Simulation summary

r²SCAN + Boltzmann transport with a constant mean free path predicts that the Ca-Ag compound Ca3Ag8 (Im-3m, No. 229) (after r2SCAN structural relaxation) (remark: not checked against measurements) has a transverse Lorentz-force magnetoresistance Δρ/ρ (mean over three axes, B × MFP = 100 T nm) of 6.9 %, a transverse Lorentz-force magnetoresistance Δρ/ρ (mean over three axes, B × MFP = 1000 T nm) of 160 %, an orbital magnetoresistance with field parallel to current (average of three axes, B times mean free path = 100 T nm) of 4.1 % and an orbital magnetoresistance with field parallel to current (average of three axes, B times mean free path = 1000 T nm) of 46 %. HSE06 + Boltzmann transport with a constant mean free path predicts that La4C2Cl5 (Immm) (r2SCAN structure, axes a < b < c) (remark: not checked against measurements; without dispersion, so weakly bound layers or chains may lie too far apart) has a transverse Lorentz-force magnetoresistance Δρ/ρ (mean over three axes, B × MFP = 100 T nm) of 0.93 %, a transverse Lorentz-force magnetoresistance Δρ/ρ (mean over three axes, B × MFP = 1000 T nm) of 54 %, an orbital magnetoresistance with field parallel to current (average of three axes, B times mean free path = 100 T nm) of 0.46 % and an orbital magnetoresistance with field parallel to current (average of three axes, B times mean free path = 1000 T nm) of 9.2 %. PBEsol + Boltzmann transport with a constant mean free path gives Pd4S (P-421c) (r2SCAN structure) (remark: not checked against measurements) a transverse Lorentz-force magnetoresistance Δρ/ρ (mean over three axes, B × MFP = 100 T nm) of 1.4 %, a transverse Lorentz-force magnetoresistance Δρ/ρ (mean over three axes, B × MFP = 1000 T nm) of 41 %, an orbital magnetoresistance with field parallel to current (average of three axes, B times mean free path = 100 T nm) of 0.69 % and an orbital magnetoresistance with field parallel to current (average of three axes, B times mean free path = 1000 T nm) of 14 %. HSE06 + Boltzmann transport with a constant mean free path gives the Au-Al compound Au4Al (P213, No. 198) (after r2SCAN structural relaxation) (remark: not checked against measurements) a transverse Lorentz-force magnetoresistance Δρ/ρ (mean over three axes, B × MFP = 100 T nm) of 3.8 %, a transverse Lorentz-force magnetoresistance Δρ/ρ (mean over three axes, B × MFP = 1000 T nm) of 94 %, an orbital magnetoresistance with field parallel to current (average of three axes, B times mean free path = 100 T nm) of 1.9 % and an orbital magnetoresistance with field parallel to current (average of three axes, B times mean free path = 1000 T nm) of 27 %. HSE06 + Boltzmann transport with a constant mean free path predicts that the Ba-Ir-In compound BaIrIn2 (Cmcm, No. 63) (r2SCAN-relaxed structure, a < c < b) (remark: not checked against measurements) has a transverse Lorentz-force magnetoresistance Δρ/ρ (mean over three axes, B × MFP = 100 T nm) of 2.7 %, a transverse Lorentz-force magnetoresistance Δρ/ρ (mean over three axes, B × MFP = 1000 T nm) of 61 %, an orbital magnetoresistance with field parallel to current (average of three axes, B times mean free path = 100 T nm) of 1.0 % and an orbital magnetoresistance with field parallel to current (average of three axes, B times mean free path = 1000 T nm) of 17 %. r²SCAN + Boltzmann transport with a constant mean free path predicts that YIr4B4 (yttrium iridium boride) (P42/n, No. 86) (after r2SCAN structural relaxation) (remark: not checked against measurements) has a transverse Lorentz-force magnetoresistance Δρ/ρ (mean over three axes, B × MFP = 100 T nm) of 2.5 %, a transverse Lorentz-force magnetoresistance Δρ/ρ (mean over three axes, B × MFP = 1000 T nm) of 59 %, an orbital magnetoresistance with field parallel to current (average of three axes, B times mean free path = 100 T nm) of 1.1 % and an orbital magnetoresistance with field parallel to current (average of three axes, B times mean free path = 1000 T nm) of 29 %. PBEsol + Boltzmann transport with a constant mean free path gives Nb2C (Pnma) (r2SCAN structure, axes b < c < a) (remark: not checked against measurements) a transverse Lorentz-force magnetoresistance Δρ/ρ (mean over three axes, B × MFP = 100 T nm) of 3.4 %, a transverse Lorentz-force magnetoresistance Δρ/ρ (mean over three axes, B × MFP = 1000 T nm) of 87 %, an orbital magnetoresistance with field parallel to current (average of three axes, B times mean free path = 100 T nm) of 1.8 % and an orbital magnetoresistance with field parallel to current (average of three axes, B times mean free path = 1000 T nm) of 27 %. LAK + Boltzmann transport with a constant mean free path gives PtHg (P4/mmm) (r2SCAN structure) (remark: not checked against measurements) a transverse Lorentz-force magnetoresistance Δρ/ρ (mean over three axes, B × MFP = 100 T nm) of 0.41 %, a transverse Lorentz-force magnetoresistance Δρ/ρ (mean over three axes, B × MFP = 1000 T nm) of 15 %, an orbital magnetoresistance with field parallel to current (average of three axes, B times mean free path = 100 T nm) of 0.099 % and an orbital magnetoresistance with field parallel to current (average of three axes, B times mean free path = 1000 T nm) of 1.9 %. r²SCAN+SOC + Boltzmann transport with a constant mean free path predicts that B2 RhY (after r2SCAN structural relaxation) (remark: not checked against measurements) has a transverse Lorentz-force magnetoresistance Δρ/ρ (mean over three axes, B × MFP = 100 T nm) of 3.5 %, a transverse Lorentz-force magnetoresistance Δρ/ρ (mean over three axes, B × MFP = 1000 T nm) of 67 %, an orbital magnetoresistance with field parallel to current (average of three axes, B times mean free path = 100 T nm) of 0.32 % and an orbital magnetoresistance with field parallel to current (average of three axes, B times mean free path = 1000 T nm) of 4.1 %. PBEsol + Boltzmann transport with a constant mean free path gives AuTe2I (Pmma, No. 51) (r²SCAN geometry, b < c < a setting) (remark: not checked against measurements; without dispersion, so weakly bound layers or chains may lie too far apart; its Fermi surface is small, so slight doping could change this greatly) a transverse Lorentz-force magnetoresistance Δρ/ρ (mean over three axes, B × MFP = 100 T nm) of 2.4 %, a transverse Lorentz-force magnetoresistance Δρ/ρ (mean over three axes, B × MFP = 1000 T nm) of 140 %, an orbital magnetoresistance with field parallel to current (average of three axes, B times mean free path = 100 T nm) of 0.24 % and an orbital magnetoresistance with field parallel to current (average of three axes, B times mean free path = 1000 T nm) of 2.8 %. LAK + Boltzmann transport with a constant mean free path predicts that D022 vanadium trialuminide (I4/mmm, No. 139) (after r2SCAN structural relaxation) (remark: not checked against measurements) has a transverse Lorentz-force magnetoresistance Δρ/ρ (mean over three axes, B × MFP = 100 T nm) of 3.1 %, a transverse Lorentz-force magnetoresistance Δρ/ρ (mean over three axes, B × MFP = 1000 T nm) of 100 %, an orbital magnetoresistance with field parallel to current (average of three axes, B times mean free path = 100 T nm) of 0.80 % and an orbital magnetoresistance with field parallel to current (average of three axes, B times mean free path = 1000 T nm) of 12 %. PBEsol + Boltzmann transport with a constant mean free path gives Ag2Te2O7 (Imma, No. 74) (r2SCAN-relaxed structure, a < c < b) (remark: not checked against measurements; it has a gap, or nearly one, in some functional, so may be no metal) a transverse Lorentz-force magnetoresistance Δρ/ρ (mean over three axes, B × MFP = 100 T nm) of 2.5 %, a transverse Lorentz-force magnetoresistance Δρ/ρ (mean over three axes, B × MFP = 1000 T nm) of 70 %, an orbital magnetoresistance with field parallel to current (average of three axes, B times mean free path = 100 T nm) of 0.97 % and an orbital magnetoresistance with field parallel to current (average of three axes, B times mean free path = 1000 T nm) of 11 %. HSE06 + Boltzmann transport with a constant mean free path gives the Rb-Au-In compound RbAu4In6 (P-6m2, No. 187) (after r2SCAN structural relaxation) (remark: not checked against measurements) a transverse Lorentz-force magnetoresistance Δρ/ρ (mean over three axes, B × MFP = 100 T nm) of 4.0 %, a transverse Lorentz-force magnetoresistance Δρ/ρ (mean over three axes, B × MFP = 1000 T nm) of 83 %, an orbital magnetoresistance with field parallel to current (average of three axes, B times mean free path = 100 T nm) of 1.5 % and an orbital magnetoresistance with field parallel to current (average of three axes, B times mean free path = 1000 T nm) of 23 %. PBEsol + Boltzmann transport with a constant mean free path predicts that AlTi2N MAX phase (after r2SCAN structural relaxation) (remark: not checked against measurements) has a transverse Lorentz-force magnetoresistance Δρ/ρ (mean over three axes, B × MFP = 100 T nm) of 1.2 %, a transverse Lorentz-force magnetoresistance Δρ/ρ (mean over three axes, B × MFP = 1000 T nm) of 36 %, an orbital magnetoresistance with field parallel to current (average of three axes, B times mean free path = 100 T nm) of 0.48 % and an orbital magnetoresistance with field parallel to current (average of three axes, B times mean free path = 1000 T nm) of 12 %. r²SCAN + Boltzmann transport with a constant mean free path predicts that the Ir-Sn compound IrSn4 (I41/acd, No. 142) (after r2SCAN structural relaxation) (remark: not checked against measurements) has a transverse Lorentz-force magnetoresistance Δρ/ρ (mean over three axes, B × MFP = 100 T nm) of 5.5 %, a transverse Lorentz-force magnetoresistance Δρ/ρ (mean over three axes, B × MFP = 1000 T nm) of 91 %, an orbital magnetoresistance with field parallel to current (average of three axes, B times mean free path = 100 T nm) of 2.4 % and an orbital magnetoresistance with field parallel to current (average of three axes, B times mean free path = 1000 T nm) of 30 %. PBEsol + Boltzmann transport with a constant mean free path predicts that Cu2SnTe3 (Imm2) (r2SCAN structure, axes a < c < b) (remark: not checked against measurements; without dispersion, so weakly bound layers or chains may lie too far apart; it has a gap, or nearly one, in some functional, so may be no metal) has a transverse Lorentz-force magnetoresistance Δρ/ρ (mean over three axes, B × MFP = 100 T nm) of 3.2 %, a transverse Lorentz-force magnetoresistance Δρ/ρ (mean over three axes, B × MFP = 1000 T nm) of 120 %, an orbital magnetoresistance with field parallel to current (average of three axes, B times mean free path = 100 T nm) of 0.97 % and an orbital magnetoresistance with field parallel to current (average of three axes, B times mean free path = 1000 T nm) of 13 %. HSE06 + Boltzmann transport with a constant mean free path predicts that B20 rhodium silicide (after r2SCAN structural relaxation) (remark: not checked against measurements) has a transverse Lorentz-force magnetoresistance Δρ/ρ (mean over three axes, B × MFP = 100 T nm) of 1.8 %, a transverse Lorentz-force magnetoresistance Δρ/ρ (mean over three axes, B × MFP = 1000 T nm) of 69 %, an orbital magnetoresistance with field parallel to current (average of three axes, B times mean free path = 100 T nm) of 0.36 % and an orbital magnetoresistance with field parallel to current (average of three axes, B times mean free path = 1000 T nm) of 5.5 %. LAK + Boltzmann transport with a constant mean free path predicts that the Au-Ti-Al compound Au2TiAl (Fm-3m, No. 225) (after r2SCAN structural relaxation) (remark: not checked against measurements; the lattice has imaginary phonons at 295 K in one or more functionals) has a transverse Lorentz-force magnetoresistance Δρ/ρ (mean over three axes, B × MFP = 100 T nm) of 0.45 %, a transverse Lorentz-force magnetoresistance Δρ/ρ (mean over three axes, B × MFP = 1000 T nm) of 7.1 %, an orbital magnetoresistance with field parallel to current (average of three axes, B times mean free path = 100 T nm) of 0.36 % and an orbital magnetoresistance with field parallel to current (average of three axes, B times mean free path = 1000 T nm) of 6.1 %. HSE06 + Boltzmann transport with a constant mean free path predicts that Mo3NiB3 (molybdenum nickel boride) (Cmcm, No. 63) (r²SCAN geometry, a < b < c setting) (remark: not checked against measurements) has a transverse Lorentz-force magnetoresistance Δρ/ρ (mean over three axes, B × MFP = 100 T nm) of 1.8 %, a transverse Lorentz-force magnetoresistance Δρ/ρ (mean over three axes, B × MFP = 1000 T nm) of 40 %, an orbital magnetoresistance with field parallel to current (average of three axes, B times mean free path = 100 T nm) of 0.76 % and an orbital magnetoresistance with field parallel to current (average of three axes, B times mean free path = 1000 T nm) of 15 %. LAK + Boltzmann transport with a constant mean free path predicts that LaRuGe (lanthanum ruthenium germanide) (P4/nmm, No. 129) (after r2SCAN structural relaxation) (remark: not checked against measurements) has a transverse Lorentz-force magnetoresistance Δρ/ρ (mean over three axes, B × MFP = 100 T nm) of 0.93 %, a transverse Lorentz-force magnetoresistance Δρ/ρ (mean over three axes, B × MFP = 1000 T nm) of 27 %, an orbital magnetoresistance with field parallel to current (average of three axes, B times mean free path = 100 T nm) of 0.74 % and an orbital magnetoresistance with field parallel to current (average of three axes, B times mean free path = 1000 T nm) of 15 %. r²SCAN+SOC + Boltzmann transport with a constant mean free path gives Hf5Ge3 (hafnium germanide) (P63/mcm, No. 193) (after r2SCAN structural relaxation) (remark: not checked against measurements) a transverse Lorentz-force magnetoresistance Δρ/ρ (mean over three axes, B × MFP = 100 T nm) of 1.9 %, a transverse Lorentz-force magnetoresistance Δρ/ρ (mean over three axes, B × MFP = 1000 T nm) of 42 %, an orbital magnetoresistance with field parallel to current (average of three axes, B times mean free path = 100 T nm) of 0.76 % and an orbital magnetoresistance with field parallel to current (average of three axes, B times mean free path = 1000 T nm) of 15 %. LAK + Boltzmann transport with a constant mean free path predicts that Mo2Ni6P3 (molybdenum nickel phosphide) (Pmmn, No. 59) (r2SCAN-relaxed structure, a < c < b) (remark: not checked against measurements) has a transverse Lorentz-force magnetoresistance Δρ/ρ (mean over three axes, B × MFP = 100 T nm) of 2.7 %, a transverse Lorentz-force magnetoresistance Δρ/ρ (mean over three axes, B × MFP = 1000 T nm) of 59 %, an orbital magnetoresistance with field parallel to current (average of three axes, B times mean free path = 100 T nm) of 1.2 % and an orbital magnetoresistance with field parallel to current (average of three axes, B times mean free path = 1000 T nm) of 21 %. HSE06 + Boltzmann transport with a constant mean free path gives Sc4Ru7Ge6 (scandium ruthenium germanide) (Im-3m, No. 229) (after r2SCAN structural relaxation) (remark: not checked against measurements) a transverse Lorentz-force magnetoresistance Δρ/ρ (mean over three axes, B × MFP = 100 T nm) of 4.4 %, a transverse Lorentz-force magnetoresistance Δρ/ρ (mean over three axes, B × MFP = 1000 T nm) of 88 %, an orbital magnetoresistance with field parallel to current (average of three axes, B times mean free path = 100 T nm) of 2.6 % and an orbital magnetoresistance with field parallel to current (average of three axes, B times mean free path = 1000 T nm) of 23 %. HSE06 + Boltzmann transport with a constant mean free path predicts that rutile iridium oxide (after r2SCAN structural relaxation) (remark: not checked against measurements) has a transverse Lorentz-force magnetoresistance Δρ/ρ (mean over three axes, B × MFP = 100 T nm) of 0.22 %, a transverse Lorentz-force magnetoresistance Δρ/ρ (mean over three axes, B × MFP = 1000 T nm) of 11 %, an orbital magnetoresistance with field parallel to current (average of three axes, B times mean free path = 100 T nm) of 0.11 % and an orbital magnetoresistance with field parallel to current (average of three axes, B times mean free path = 1000 T nm) of 6.0 %. PBEsol + Boltzmann transport with a constant mean free path predicts that Ti2P (P-62m) (r2SCAN structure) (remark: not checked against measurements) has a transverse Lorentz-force magnetoresistance Δρ/ρ (mean over three axes, B × MFP = 100 T nm) of 1.7 %, a transverse Lorentz-force magnetoresistance Δρ/ρ (mean over three axes, B × MFP = 1000 T nm) of 54 %, an orbital magnetoresistance with field parallel to current (average of three axes, B times mean free path = 100 T nm) of 0.79 % and an orbital magnetoresistance with field parallel to current (average of three axes, B times mean free path = 1000 T nm) of 17 %. PBEsol + Boltzmann transport with a constant mean free path predicts that the Y-Co-In compound YCoIn5 (P4/mmm, No. 123) (after r2SCAN structural relaxation) (remark: not checked against measurements) has a transverse Lorentz-force magnetoresistance Δρ/ρ (mean over three axes, B × MFP = 100 T nm) of 1.6 %, a transverse Lorentz-force magnetoresistance Δρ/ρ (mean over three axes, B × MFP = 1000 T nm) of 41 %, an orbital magnetoresistance with field parallel to current (average of three axes, B times mean free path = 100 T nm) of 0.48 % and an orbital magnetoresistance with field parallel to current (average of three axes, B times mean free path = 1000 T nm) of 9.3 %. PBEsol + Boltzmann transport with a constant mean free path predicts that Ca5Pt3 (I4/mcm) (r2SCAN structure) (remark: not checked against measurements) has a transverse Lorentz-force magnetoresistance Δρ/ρ (mean over three axes, B × MFP = 100 T nm) of 2.9 %, a transverse Lorentz-force magnetoresistance Δρ/ρ (mean over three axes, B × MFP = 1000 T nm) of 85 %, an orbital magnetoresistance with field parallel to current (average of three axes, B times mean free path = 100 T nm) of 1.2 % and an orbital magnetoresistance with field parallel to current (average of three axes, B times mean free path = 1000 T nm) of 26 %. LAK + Boltzmann transport with a constant mean free path gives Pd16S7 (I-43m) (r2SCAN structure) (remark: not checked against measurements) a transverse Lorentz-force magnetoresistance Δρ/ρ (mean over three axes, B × MFP = 100 T nm) of 2.7 %, a transverse Lorentz-force magnetoresistance Δρ/ρ (mean over three axes, B × MFP = 1000 T nm) of 66 %, an orbital magnetoresistance with field parallel to current (average of three axes, B times mean free path = 100 T nm) of 1.7 % and an orbital magnetoresistance with field parallel to current (average of three axes, B times mean free path = 1000 T nm) of 29 %. HSE06 + Boltzmann transport with a constant mean free path predicts that Ba2Pd5Ge4 (barium palladium germanide) (Cmce, No. 64) (r²SCAN geometry, c < a < b setting) (remark: not checked against measurements) has a transverse Lorentz-force magnetoresistance Δρ/ρ (mean over three axes, B × MFP = 100 T nm) of 3.9 %, a transverse Lorentz-force magnetoresistance Δρ/ρ (mean over three axes, B × MFP = 1000 T nm) of 71 %, an orbital magnetoresistance with field parallel to current (average of three axes, B times mean free path = 100 T nm) of 1.4 % and an orbital magnetoresistance with field parallel to current (average of three axes, B times mean free path = 1000 T nm) of 19 %. r²SCAN+SOC + Boltzmann transport with a constant mean free path predicts that LaRu3Si2 (P6/mmm) (r2SCAN structure) (remark: not checked against measurements) has a transverse Lorentz-force magnetoresistance Δρ/ρ (mean over three axes, B × MFP = 100 T nm) of 0.99 %, a transverse Lorentz-force magnetoresistance Δρ/ρ (mean over three axes, B × MFP = 1000 T nm) of 40 %, an orbital magnetoresistance with field parallel to current (average of three axes, B times mean free path = 100 T nm) of 0.20 % and an orbital magnetoresistance with field parallel to current (average of three axes, B times mean free path = 1000 T nm) of 8.0 %. PBEsol + Boltzmann transport with a constant mean free path gives B2 AlIr (Pm-3m, No. 221) (after r2SCAN structural relaxation) (remark: not checked against measurements) a transverse Lorentz-force magnetoresistance Δρ/ρ (mean over three axes, B × MFP = 100 T nm) of 1.3 %, a transverse Lorentz-force magnetoresistance Δρ/ρ (mean over three axes, B × MFP = 1000 T nm) of 42 %, an orbital magnetoresistance with field parallel to current (average of three axes, B times mean free path = 100 T nm) of 0.15 % and an orbital magnetoresistance with field parallel to current (average of three axes, B times mean free path = 1000 T nm) of 2.3 %. r²SCAN+SOC + Boltzmann transport with a constant mean free path gives YRh3B2 (yttrium rhodium boride) (P6/mmm, No. 191) (after r2SCAN structural relaxation) (remark: not checked against measurements) a transverse Lorentz-force magnetoresistance Δρ/ρ (mean over three axes, B × MFP = 100 T nm) of 1.2 %, a transverse Lorentz-force magnetoresistance Δρ/ρ (mean over three axes, B × MFP = 1000 T nm) of 45 %, an orbital magnetoresistance with field parallel to current (average of three axes, B times mean free path = 100 T nm) of 0.53 % and an orbital magnetoresistance with field parallel to current (average of three axes, B times mean free path = 1000 T nm) of 14 %.